Within CHGNet 0.3.0 (machine-learned potential), tetragonal Ni3Fe (I4/mmm) (-2.4% biaxial strain in the (001) plane) is found to have an energy relative to the unstrained cell of 4.918 meV/atom and a mean in-plane stress, positive in tension of -3.132 GPa.